{"formula": "Cd2SeTe", "sg": "P3m1", "case": "(11-20) surface, 6.8 Å film", "xc": "LDA", "E_surf [J/m^2]": 0.40}
{"formula": "PdNiAgIn2", "sg": "P3m1", "case": "(11-20) surface, 6.5 Å film", "xc": "PBEsol", "E_surf [J/m^2]": 1.12}
{"formula": "(100) ordered Sc₀.₇₅In₀.₂₅N surface", "sg": "I4/mmm", "case": "11.3 Å film", "xc": "PBEsol", "E_surf [J/m^2]": 1.16}
{"formula": "(001) Mg₂O₃Zn surface", "sg": "Immm", "case": "4.5 Å film", "xc": "PBE", "E_surf [J/m^2]": 2.16}
{"formula": "In", "sg": "Im-3m", "case": "(111) surface, 15.1 Å film", "expt.": "In (I4/mmm): mean surface energy 0.6 J/m²", "xc": "PBE", "remark": "doubtful: it includes the strain energy of another functional's geometry", "E_surf [J/m^2]": 0.29}
{"formula": "(112̄0) ordered GaP₀.₄As₀.₆ surface", "sg": "R3m", "case": "7.9 Å film", "xc": "PBEsol", "E_surf [J/m^2]": 0.73}
{"formula": "(0001) trigonal Te surface", "case": "15.9 Å film", "xc": "PBEsol", "E_surf [J/m^2]": 0.48}
{"formula": "(112̄0) rhombohedral AlBiO₃ surface", "case": "5.4 Å film", "xc": "r²SCAN", "remark": "doubtful: it includes the strain energy of another functional's geometry", "E_surf [J/m^2]": 0.72}
{"formula": "(110) cubic GaP surface", "case": "9.6 Å film", "expt.": "surface energy 1.5 J/m² (single crystal, (110) face, indentation bend fracture)", "xc": "rSCAN", "E_surf [J/m^2]": 0.91}
{"formula": "(112̄0) CuPt-ordered Ga₀.₅Al₀.₅As surface", "sg": "R3m", "case": "6.1 Å film", "xc": "PBE+D3(BJ)", "remark": "doubtful: it includes the strain energy of another functional's geometry", "E_surf [J/m^2]": 0.97}
{"formula": "orthorhombic OsB2", "sg": "Pmmn", "case": "(100) surface, 5.7 Å film", "xc": "PBE", "remark": "doubtful: it includes the strain energy of another functional's geometry", "E_surf [J/m^2]": 2.46}
{"formula": "(112̄0) NiPd surface", "sg": "R3̄m", "case": "5.4 Å film", "xc": "PET-OMat-S (machine-learned potential)", "E_surf [J/m^2]": 1.77}
{"formula": "(112̄0) S₂SeZn₃ surface", "sg": "P3m1", "case": "7.7 Å film", "xc": "Stillinger-Weber (force field)", "E_surf [J/m^2]": 1.09}
{"formula": "(100) B27 SiTi surface", "case": "12.9 Å film", "xc": "PBEsol", "E_surf [J/m^2]": 2.61}
{"formula": "CoCuSi2", "sg": "Pmc21", "case": "(010) surface, 5.8 Å film", "xc": "PBE", "E_surf [J/m^2]": 1.55}
{"formula": "(112̄0) AlInO₃ surface", "sg": "R3c", "case": "7.7 Å film", "xc": "MACE-MPA-0 (machine-learned potential)", "E_surf [J/m^2]": 1.22}
{"formula": "(001) Ba₂BiSb₂ surface", "sg": "Immm", "case": "10.0 Å film", "xc": "MACE-MPA-0 (machine-learned potential)", "E_surf [J/m^2]": 0.52}
{"formula": "CoCu5", "sg": "P2/m", "case": "(001) surface, 18.5 Å film", "xc": "MACE-MPA-0 (machine-learned potential)", "E_surf [J/m^2]": 1.26}
{"formula": "(010) As₆Ga₅In surface", "sg": "Cm", "case": "6.1 Å film", "xc": "LDA", "remark": "doubtful: it includes the strain energy of another functional's geometry", "E_surf [J/m^2]": 0.81}
{"formula": "(110) CoCu₂ surface", "sg": "Fm3̄m", "case": "3.9 Å film", "xc": "MACE-MPA-0 (machine-learned potential)", "E_surf [J/m^2]": 0.98}
{"formula": "(110) NiSi₂ surface", "sg": "Fm3̄m", "case": "5.8 Å film", "xc": "LDA", "remark": "doubtful: it includes the strain energy of another functional's geometry", "E_surf [J/m^2]": 1.71}
{"formula": "(101) N₅ScV₄ surface", "sg": "P4/mmm", "case": "11.3 Å film", "xc": "PBEsol", "remark": "doubtful: it includes the strain energy of another functional's geometry", "E_surf [J/m^2]": -0.17}
{"formula": "(010) NbSi₄Ti surface", "sg": "Amm2", "case": "7.0 Å film", "xc": "PBE", "remark": "doubtful: it includes the strain energy of another functional's geometry", "E_surf [J/m^2]": 1.82}
{"formula": "(112̄0) epsilon-Hf₃N₂ surface", "case": "6.4 Å film", "xc": "SevenNet-l3i5 (machine-learned potential)", "E_surf [J/m^2]": 1.62}